r2SCAN meta-GGA run on LiGdZn14Ge16As24P8 in #1 (remark: the magnetic order is undecided) finished: magnetic moment = 0.1 μB/atom
r2SCAN meta-GGA run on Pt3Ga2Si4 in Imm2 finished: magnetic moment = 0.0 μB/atom
r2SCAN meta-GGA run on Ti6Hg7N3 in R-3m finished: magnetic moment = 0.0 μB/atom
r2SCAN meta-GGA run on L21 Co2MnGe finished: magnetic moment = 1.3 μB/atom [measured: saturation moment per atom = 1.27 μB (low temperature compared to Tc, SQUID magnetometry)]
r2SCAN+rVV10 run on LiSr3AlSb2Se2 in #14 finished: magnetic moment = 0.0 μB/atom
r2SCAN meta-GGA run on LaAcCoAlO6 in P4/nmm finished: magnetic moment = 0.0 μB/atom
r2SCAN+rVV10 run on Cs4AgI3 in #123 finished: magnetic moment = 0.0 μB/atom
r2SCAN meta-GGA run on Zn2Al2S5 in P21 finished: magnetic moment = 0.0 μB/atom